Computed values

* BaSn3 intermetallic (P6_3/mmc): r2SCAN wavelength (dip in reflectance) 530 nm, reflectance (dip in reflectance) 57 %
* Hf3In intermetallic (I4/mmm): r2SCAN wavelength (dip in reflectance) 660 nm, reflectance (dip in reflectance) 50 %